Simulation summary

| compound | case | functional | remark | result |
|---|---|---|---|---|
| the reaction SiH3CH3* → SiH2CH3* + H* on Si-terminated C54-TiSi2(111) precovered with 1.7 C6H6 per nm² | 1.82 nm² cell | r2SCAN+rVV10//rev-vdW-DF2 | not checked against measurements; an adsorbed state may be short-lived | reaction energy (each species adsorbed separately) -0.36 eV |
| cyclo[C(CH2CH3)CH2CH2CH2CH](ads) → cyclo[C(CH2CH3)CH2CH2CHCH](ads) + H(ads) over Al-terminated NiAl (100) | - | RPBE//rev-vdW-DF2 | not checked against measurements | reaction energy (each species adsorbed separately) -0.19 eV |
| the reaction AlH3* → AlH2* + H* on Al-terminated Ni2Al3(10-11) | - | optB88-vdW//rev-vdW-DF2 | this method puts whole depositions too far uphill | reaction energy (each species adsorbed separately) -0.01 eV |
| dissociation of adsorbed CH3N(CH2)CH2CH2N(CH3)CH3 into adsorbed CH3N(CH3)CH2CH2N(CH2)CH2 and H on the Co/Si-terminated CoSi2(110) surface | - | RPBE//rev-vdW-DF2 | not checked against measurements | reaction energy (each species adsorbed separately) 0.33 eV |
| borophosphosilicate glass with three B and two P to 14 Si (modelled as Si28B6P4O75) | reaction Si-O + HCl → Si-Cl + H-O of one molecule with one Si-O bond, at one 1.62 Å bond picked for a low transition state, with the attacked Si bonded to 4 O, and the leaving O to 2 Si at an angle of 137° to the bond | r2SCAN on r2SCAN+rVV10 geometries | the same calculation in r2SCAN+rVV10 missed its lab check on reaction energies; the glass is a bond-switching model | reaction energy (from the free gas and the empty glass, negative if favourable) 0.79 eV |
| amorphous SiOCN with 11% H (modelled as Si40O40N18C10H14) | reaction Si-N + H2S → Si-SH + H-N of one molecule with one Si-N bond, at one 1.74 Å bond picked as typical, with the attacked Si bonded to 3 O and 1 N, and the leaving N to 1 H and 2 Si at angles of 107° and 139° to the bond | r2SCAN on r2SCAN+rVV10 geometries | the same calculation in r2SCAN+rVV10 missed its lab check on reaction energies; the glass is a bond-switching model; the attacked bond doesn't fully break | reaction energy (from the free gas and the empty glass, negative if favourable) 1.79 eV |
| SiH2Br2* dissociation to SiHBr2* + H* over Si-terminated HfSi(210) (lattice constants b < c < a) | - | r2SCAN+rVV10//rev-vdW-DF2 | not checked against measurements | reaction energy (each species adsorbed separately) -0.12 eV |
| otherwise clean GaP(110) | reaction CH3* → CH2* + H* (decomposition of an adsorbed fragment; the group's H moves to a surface P atom that is three or more bonds from its site, and its C atom bonds to a surface Ga atom that is two bonds from its site) at two bonded surface atoms (Ga-CH3 and P-H), 1.25 nm² cell | RPBE//r2SCAN+rVV10 | not checked against measurements | reaction energy 2.12 eV; reaction energy (to the product, at the best site found) 1.34 eV |
| reaction Ir(C2H4)2(acac)* + H* → Ir(C2H4)2* + Hacac* on Ir(211) | Hacac: acetylacetone (enol), acac: acetylacetonate | rev-vdW-DF2 | this method puts whole depositions too far uphill | reaction energy (each species adsorbed separately) -1.63 eV |
| transfer of the acetylacetonate ligand from adsorbed Al(N(CH3)2)2(acac) to the Al/Ru-terminated RuAl(110) surface to leave adsorbed Al(N(CH3)2)2 | acac: acetylacetonate | RPBE//rev-vdW-DF2 | this method puts whole depositions too far uphill | reaction energy (each species adsorbed separately) 0.45 eV |
| vitreous LaAlO3 | reaction Al-O + NH3 → Al-NH2 + H-O of one molecule with one Al-O bond, at one 1.79 Å bond picked as typical, with the attacked Al bonded to 4 O, and the leaving O to 2 Al and 1 La at angles of 93° and 126° to the bond | r2SCAN+rVV10 | this method missed its lab check on reaction energies; a learned potential made the glass; other bonds change too; the search is unsure in glasses with a metal; the attacked bond doesn't fully break; includes a lasting rearrangement of the glass | reaction energy (from the free gas and the empty glass, negative if favourable) 1.14 eV |
| the reaction SiH3CH3* → SiH2CH3* + H* on Ni/Si-terminated NiSi(111) precovered with 1.3 iPr-amd per nm² | 1.54 nm² cell, iPr-amd: N,N'-diisopropylacetamidinate | RPBE//rev-vdW-DF2 | not checked against measurements; an adsorbed state may be short-lived | reaction energy (each species adsorbed separately) -0.67 eV |